Relaxed structures from a DFT study of an NbOI2-type monolayer of TiOF2

They can include metastable forms, forms that only their symmetry keeps from distorting, and reference structures, such as a clean host or a free molecule. Many lattices were held, and may come from another functional.

A free-standing sheet (4 F, 2 O and 2 Ti atoms), relaxed in r2SCAN+rVV10 with the lattice free:
8
Lattice="3.734 0 0 0 6.092 0 0 0 17" pbc="T T F"
F 0.009 0 7.259
F 0.009 3.046 7.259
Ti 0.181 1.523 8.5
O 1.865 1.523 8.5
Ti 0.181 4.569 8.5
O 1.865 4.569 8.5
F 0.009 0 9.741
F 0.009 3.046 9.741

A free-standing sheet (4 F, 2 O and 2 Ti atoms), relaxed in r2SCAN+rVV10:
8
Lattice="3.734 0 0 0 6.092 0 0 0 17" pbc="T T F"
F 0.049 0 7.256
F 0.049 3.046 7.256
Ti 0.049 1.523 8.5
O 1.916 1.523 8.5
Ti 0.049 4.569 8.5
O 1.916 4.569 8.5
F 0.049 0 9.744
F 0.049 3.046 9.744

A free-standing sheet (4 F, 2 O and 2 Ti atoms), relaxed in r2SCAN+rVV10:
8
Lattice="3.734 0 0 0 6.092 0 0 0 17" pbc="T T F"
F 0.013 0.171 7.29
F 0.013 2.875 7.29
O 1.86 4.569 8.135
Ti 0.177 4.569 8.322
Ti 0.177 1.523 8.688
O 1.86 1.523 8.874
F 0.013 3.217 9.72
F 0.013 5.921 9.72

A free-standing sheet (4 F, 2 O and 2 Ti atoms), relaxed in r2SCAN+rVV10:
8
Lattice="3.734 0 0 0 6.092 0 0 0 17" pbc="T T F"
F 0.049 0 7.262
F 0.049 3.046 7.262
O 1.891 1.523 8.5
Ti 3.568 1.523 8.5
Ti 0.264 4.569 8.5
O 1.941 4.569 8.5
F 0.049 0 9.738
F 0.049 3.046 9.738

A free-standing sheet (4 F, 2 O and 2 Ti atoms), relaxed in r2SCAN+rVV10 with the lattice free:
8
Lattice="3.649 0 0 0 6.1168 0 0 0 17" pbc="T T F"
F 0.048 0 7.256
F 0.048 3.058 7.256
Ti 0.048 1.529 8.5
O 1.873 1.529 8.5
Ti 0.048 4.588 8.5
O 1.873 4.588 8.5
F 0.048 0 9.744
F 0.048 3.058 9.744

A free-standing sheet (4 F, 2 O and 2 Ti atoms), relaxed in r2SCAN+rVV10 with the lattice free:
8
Lattice="3.7614 0 0 0 6.049 0 0 0 17" pbc="T T F"
F 0.049 0 7.259
F 0.049 3.024 7.259
O 1.902 1.512 8.5
Ti 3.574 1.512 8.5
Ti 0.286 4.537 8.5
O 1.959 4.537 8.5
F 0.049 0 9.741
F 0.049 3.024 9.741

A free-standing sheet (8 F, 4 O and 4 Ti atoms), relaxed in r2SCAN+rVV10:
16
Lattice="3.734 0 0 0 12.1841 0 0 0 17" pbc="T T F"
F 0.008 0 7.262
F 0.049 3.046 7.26
F 0.09 6.092 7.262
F 0.049 9.138 7.26
O 1.888 1.525 8.5
Ti 3.568 1.527 8.5
Ti 0.264 4.565 8.5
O 1.945 4.567 8.5
Ti 0.264 7.619 8.5
O 1.945 7.617 8.5
O 1.888 10.659 8.5
Ti 3.568 10.657 8.5
F 0.008 0 9.738
F 0.049 3.046 9.74
F 0.09 6.092 9.738
F 0.049 9.138 9.74

A free-standing sheet (8 F, 4 O and 4 Ti atoms), relaxed in r2SCAN+rVV10:
16
Lattice="3.734 0 0 0 12.1841 0 0 0 17" pbc="T T F"
F 0.009 0 7.259
F 0.009 3.046 7.259
F 0.009 6.092 7.259
F 0.009 9.138 7.259
Ti 0.181 1.523 8.5
O 1.865 1.523 8.5
Ti 0.181 4.569 8.5
O 1.865 4.569 8.5
Ti 0.181 7.615 8.5
O 1.865 7.615 8.5
Ti 0.181 10.661 8.5
O 1.865 10.661 8.5
F 0.009 0 9.741
F 0.009 3.046 9.741
F 0.009 6.092 9.741
F 0.009 9.138 9.741

A free-standing sheet (4 F, 2 O and 2 Ti atoms), relaxed in r2SCAN with the lattice free:
8
Lattice="3.7447 0 0 0 6.1078 0 0 0 17" pbc="T T F"
F 0.009 0 7.261
F 0.009 3.054 7.261
Ti 0.185 1.527 8.5
O 1.867 1.527 8.5
Ti 0.185 4.581 8.5
O 1.867 4.581 8.5
F 0.009 0 9.739
F 0.009 3.054 9.739

A free-standing sheet (4 F, 2 O and 2 Ti atoms), relaxed in r2SCAN:
8
Lattice="3.7447 0 0 0 6.1078 0 0 0 17" pbc="T T F"
F 0.049 0 7.258
F 0.049 3.054 7.258
Ti 0.049 1.527 8.5
O 1.922 1.527 8.5
Ti 0.049 4.581 8.5
O 1.922 4.581 8.5
F 0.049 0 9.742
F 0.049 3.054 9.742

A free-standing sheet (4 F, 2 O and 2 Ti atoms), relaxed in r2SCAN:
8
Lattice="3.7447 0 0 0 6.1078 0 0 0 17" pbc="T T F"
F 0.013 0.163 7.289
F 0.013 2.891 7.289
O 1.862 4.581 8.154
Ti 0.182 4.581 8.331
Ti 0.182 1.527 8.679
O 1.862 1.527 8.855
F 0.013 3.217 9.721
F 0.013 5.945 9.721

A free-standing sheet (4 F, 2 O and 2 Ti atoms), relaxed in r2SCAN:
8
Lattice="3.7447 0 0 0 6.1078 0 0 0 17" pbc="T T F"
F 0.049 0 7.263
F 0.049 3.054 7.263
O 1.9 1.527 8.5
Ti 3.575 1.527 8.5
Ti 0.268 4.581 8.5
O 1.943 4.581 8.5
F 0.049 0 9.737
F 0.049 3.054 9.737

A free-standing sheet (4 F, 2 O and 2 Ti atoms), relaxed in r2SCAN with the lattice free:
8
Lattice="3.6522 0 0 0 6.1337 0 0 0 17" pbc="T T F"
F 0.048 0 7.257
F 0.048 3.067 7.257
Ti 0.048 1.533 8.5
O 1.874 1.533 8.5
Ti 0.048 4.6 8.5
O 1.874 4.6 8.5
F 0.048 0 9.743
F 0.048 3.067 9.743

A free-standing sheet (4 F, 2 O and 2 Ti atoms), relaxed in r2SCAN with the lattice free:
8
Lattice="3.7731 0 0 0 6.0642 0 0 0 17" pbc="T T F"
F 0.05 0 7.26
F 0.05 3.032 7.26
O 1.912 1.516 8.5
Ti 3.583 1.516 8.5
Ti 0.29 4.548 8.5
O 1.96 4.548 8.5
F 0.05 0 9.74
F 0.05 3.032 9.74

A free-standing sheet (8 F, 4 O and 4 Ti atoms), relaxed in r2SCAN:
16
Lattice="3.7447 0 0 0 12.2156 0 0 0 17" pbc="T T F"
F 0.008 0 7.263
F 0.049 3.054 7.261
F 0.091 6.108 7.263
F 0.049 9.162 7.261
O 1.897 1.53 8.5
Ti 3.575 1.531 8.5
Ti 0.268 4.577 8.5
O 1.946 4.578 8.5
Ti 0.268 7.639 8.5
O 1.946 7.637 8.5
O 1.897 10.686 8.5
Ti 3.575 10.685 8.5
F 0.008 0 9.737
F 0.049 3.054 9.739
F 0.091 6.108 9.737
F 0.049 9.162 9.739

A free-standing sheet (8 F, 4 O and 4 Ti atoms), relaxed in r2SCAN:
16
Lattice="3.7447 0 0 0 12.2156 0 0 0 17" pbc="T T F"
F 0.009 0 7.261
F 0.009 3.054 7.261
F 0.009 6.108 7.261
F 0.009 9.162 7.261
Ti 0.185 1.527 8.5
O 1.867 1.527 8.5
Ti 0.185 4.581 8.5
O 1.867 4.581 8.5
Ti 0.185 7.635 8.5
O 1.867 7.634 8.5
Ti 0.185 10.689 8.5
O 1.867 10.689 8.5
F 0.009 0 9.739
F 0.009 3.054 9.739
F 0.009 6.108 9.739
F 0.009 9.162 9.739

A free-standing sheet (4 F, 2 O and 2 Ti atoms), relaxed in PBEsol with the lattice free:
8
Lattice="3.7437 0 0 0 6.084 0 0 0 17" pbc="T T F"
F 0.008 0 7.258
F 0.008 3.042 7.258
Ti 0.183 1.521 8.5
O 1.869 1.521 8.5
Ti 0.183 4.563 8.5
O 1.869 4.563 8.5
F 0.008 0 9.742
F 0.008 3.042 9.742

A free-standing sheet (4 F, 2 O and 2 Ti atoms), relaxed in PBEsol:
8
Lattice="3.7437 0 0 0 6.084 0 0 0 17" pbc="T T F"
F 0.049 0 7.255
F 0.049 3.042 7.255
Ti 0.049 1.521 8.5
O 1.921 1.521 8.5
Ti 0.049 4.563 8.5
O 1.921 4.563 8.5
F 0.049 0 9.745
F 0.049 3.042 9.745

A free-standing sheet (4 F, 2 O and 2 Ti atoms), relaxed in PBEsol:
8
Lattice="3.7437 0 0 0 6.084 0 0 0 17" pbc="T T F"
F 0.013 0.178 7.291
F 0.014 2.863 7.291
O 1.863 4.563 8.116
Ti 0.179 4.563 8.312
Ti 0.179 1.521 8.697
O 1.863 1.521 8.894
F 0.013 3.22 9.719
F 0.014 5.906 9.718

A free-standing sheet (4 F, 2 O and 2 Ti atoms), relaxed in PBEsol:
8
Lattice="3.7437 0 0 0 6.084 0 0 0 17" pbc="T T F"
F 0.049 0 7.261
F 0.049 3.042 7.261
O 1.899 1.521 8.5
Ti 3.579 1.521 8.5
Ti 0.263 4.563 8.5
O 1.943 4.563 8.5
F 0.049 0 9.739
F 0.049 3.042 9.739

A free-standing sheet (4 F, 2 O and 2 Ti atoms), relaxed in PBEsol with the lattice free:
8
Lattice="3.6547 0 0 0 6.1102 0 0 0 17" pbc="T T F"
F 0.048 0 7.254
F 0.048 3.055 7.254
Ti 0.048 1.528 8.5
O 1.875 1.528 8.5
Ti 0.048 4.583 8.5
O 1.875 4.583 8.5
F 0.048 0 9.746
F 0.048 3.055 9.746

A free-standing sheet (4 F, 2 O and 2 Ti atoms), relaxed in PBEsol with the lattice free:
8
Lattice="3.7688 0 0 0 6.0435 0 0 0 17" pbc="T T F"
F 0.05 0 7.258
F 0.05 3.022 7.258
O 1.909 1.511 8.5
Ti 3.585 1.511 8.5
Ti 0.283 4.533 8.5
O 1.959 4.533 8.5
F 0.05 0 9.742
F 0.05 3.022 9.742

A free-standing sheet (8 F, 4 O and 4 Ti atoms), relaxed in PBEsol:
16
Lattice="3.7437 0 0 0 12.1681 0 0 0 17" pbc="T T F"
F 0.01 0 7.261
F 0.049 3.042 7.258
F 0.088 6.084 7.261
F 0.049 9.126 7.258
O 1.895 1.523 8.5
Ti 3.578 1.525 8.5
Ti 0.264 4.559 8.5
O 1.947 4.561 8.5
Ti 0.264 7.609 8.5
O 1.947 7.607 8.5
O 1.895 10.645 8.5
Ti 3.578 10.643 8.5
F 0.01 0 9.739
F 0.049 3.042 9.742
F 0.088 6.084 9.739
F 0.049 9.126 9.742

A free-standing sheet (8 F, 4 O and 4 Ti atoms), relaxed in PBEsol:
16
Lattice="3.7437 0 0 0 12.1681 0 0 0 17" pbc="T T F"
F 0.008 0 7.258
F 0.008 3.042 7.258
F 0.008 6.084 7.258
F 0.008 9.126 7.258
Ti 0.183 1.521 8.5
O 1.869 1.521 8.5
Ti 0.183 4.563 8.5
O 1.869 4.563 8.5
Ti 0.183 7.605 8.5
O 1.869 7.605 8.5
Ti 0.183 10.647 8.5
O 1.869 10.647 8.5
F 0.008 0 9.742
F 0.008 3.042 9.742
F 0.008 6.084 9.742
F 0.008 9.126 9.742

A free-standing sheet (4 F, 2 O and 2 Ti atoms), relaxed in LDA with the lattice free:
8
Lattice="3.6967 0 0 0 6.0184 0 0 0 17" pbc="T T F"
F 0.009 0 7.27
F 0.009 3.009 7.27
Ti 0.165 1.505 8.5
O 1.859 1.505 8.5
Ti 0.165 4.514 8.5
O 1.859 4.514 8.5
F 0.009 0 9.73
F 0.009 3.009 9.73

A free-standing sheet (4 F, 2 O and 2 Ti atoms), relaxed in LDA:
8
Lattice="3.6967 0 0 0 6.0184 0 0 0 17" pbc="T T F"
F 0.049 0 7.266
F 0.049 3.009 7.266
Ti 0.049 1.505 8.5
O 1.897 1.505 8.5
Ti 0.049 4.514 8.5
O 1.897 4.514 8.5
F 0.049 0 9.734
F 0.049 3.009 9.734

A free-standing sheet (4 F, 2 O and 2 Ti atoms), relaxed in LDA:
8
Lattice="3.6967 0 0 0 6.0184 0 0 0 17" pbc="T T F"
F 0.017 0.211 7.315
F 0.017 2.798 7.316
O 1.852 4.514 8.035
Ti 0.157 4.514 8.271
Ti 0.157 1.505 8.738
O 1.852 1.504 8.975
F 0.017 3.22 9.694
F 0.017 5.807 9.694

A free-standing sheet (4 F, 2 O and 2 Ti atoms), relaxed in LDA:
8
Lattice="3.6967 0 0 0 6.0184 0 0 0 17" pbc="T T F"
F 0.049 0 7.272
F 0.049 3.009 7.272
O 1.863 1.505 8.5
Ti 3.549 1.505 8.5
Ti 0.245 4.514 8.5
O 1.931 4.514 8.5
F 0.049 0 9.728
F 0.049 3.009 9.728

A free-standing sheet (4 F, 2 O and 2 Ti atoms), relaxed in LDA with the lattice free:
8
Lattice="3.6346 0 0 0 6.0406 0 0 0 17" pbc="T T F"
F 0.048 0 7.267
F 0.048 3.02 7.267
Ti 0.048 1.51 8.5
O 1.865 1.51 8.5
Ti 0.048 4.53 8.5
O 1.865 4.53 8.5
F 0.048 0 9.733
F 0.048 3.02 9.733

A free-standing sheet (4 F, 2 O and 2 Ti atoms), relaxed in LDA with the lattice free:
8
Lattice="3.7194 0 0 0 5.9811 0 0 0 17" pbc="T T F"
F 0.049 0 7.269
F 0.049 2.991 7.269
O 1.871 1.495 8.5
Ti 3.552 1.495 8.5
Ti 0.265 4.486 8.5
O 1.946 4.486 8.5
F 0.049 0 9.731
F 0.049 2.991 9.731

A free-standing sheet (8 F, 4 O and 4 Ti atoms), relaxed in LDA:
16
Lattice="3.6967 0 0 0 12.0368 0 0 0 17" pbc="T T F"
F 0.011 0 7.272
F 0.049 3.009 7.27
F 0.086 6.018 7.272
F 0.049 9.028 7.27
O 1.86 1.505 8.5
Ti 3.55 1.508 8.5
Ti 0.244 4.511 8.5
O 1.934 4.513 8.5
Ti 0.244 7.526 8.5
O 1.934 7.524 8.5
O 1.86 10.531 8.5
Ti 3.55 10.529 8.5
F 0.011 0 9.728
F 0.049 3.009 9.73
F 0.086 6.018 9.728
F 0.049 9.028 9.73

A free-standing sheet (8 F, 4 O and 4 Ti atoms), relaxed in LDA:
16
Lattice="3.6967 0 0 0 12.0368 0 0 0 17" pbc="T T F"
F 0.009 0 7.27
F 0.009 3.009 7.27
F 0.009 6.018 7.27
F 0.009 9.028 7.27
Ti 0.165 1.505 8.5
O 1.859 1.505 8.5
Ti 0.165 4.514 8.5
O 1.859 4.514 8.5
Ti 0.165 7.523 8.5
O 1.859 7.523 8.5
Ti 0.165 10.532 8.5
O 1.859 10.532 8.5
F 0.009 0 9.73
F 0.009 3.009 9.73
F 0.009 6.018 9.73
F 0.009 9.028 9.73

A free-standing sheet (4 F, 2 O and 2 Ti atoms), loosely relaxed in r2SCAN+rVV10:
8
Lattice="3.734 0 0 0 6.092 0 0 0 17" pbc="T T F"
F 0.084 0.102 7.285
F 0.084 2.825 7.285
O 1.974 4.509 8.143
Ti 0.298 4.51 8.33
Ti 3.632 1.464 8.67
O 1.956 1.463 8.858
F 0.111 3.148 9.716
F 0.111 5.871 9.716

A free-standing sheet (8 F, 4 O and 4 Ti atoms), loosely relaxed in r2SCAN+rVV10:
16
Lattice="3.734 0 0 0 12.1841 0 0 0 17" pbc="T T F"
F 0.057 3.037 6.98
F 0.05 6.33 7.299
F 0.064 11.926 7.298
F 0.057 9.128 7.568
O 1.912 1.483 8.077
O 1.936 4.59 8.078
Ti 3.59 1.499 8.211
Ti 0.259 4.573 8.212
Ti 3.59 7.591 8.79
Ti 0.259 10.665 8.788
O 1.912 7.575 8.924
O 1.936 10.682 8.922
F 0.057 3.036 9.432
F 0.05 0.238 9.702
F 0.065 5.834 9.703
F 0.057 9.129 10.021
